{"formula": "Nb3Ta2CN4", "sg": "P-6m2, hexagonal", "xc": "r2SCAN", "mean density of states in a window of roughly ±0.2 eV centred on EF [states/eV per atom]": 0.281}
{"formula": "Ga2PtRhTi2", "sg": "P-6m2, hexagonal", "case": "ε_biax = +2.4% in the (0001) plane", "xc": "r2SCAN", "mean density of states in a window of roughly ±0.2 eV centred on EF [states/eV per atom]": 0.483, "E_strain [meV atom⁻¹]": 17.55, "mean in-plane normal stress in the tension-positive convention [GPa]": 7.629}